With MACE-MPA-0 (machine-learned potential), we obtain for FePdCu₂ (P4mm) (+1% uniaxial strain along [100]) (remark: without LO-TO splitting) a top zone-centre optical mode of 227 cm^-1. With GGA-PBEsol, we obtain for TiAg (Pmma) (remark: without LO-TO splitting) a top zone-centre optical mode of 232 cm^-1. With GGA-PBEsol, we obtain for RbAg2RhF6 (R-3) (remark: without LO-TO splitting) a top zone-centre optical mode of 501 cm^-1. With HSE06+D3(BJ), we obtain for AcF2I (P-3m1) (-1.6% uniaxial strain along [1-100]) (remark: without LO-TO splitting) a top zone-centre optical mode of 346 cm^-1.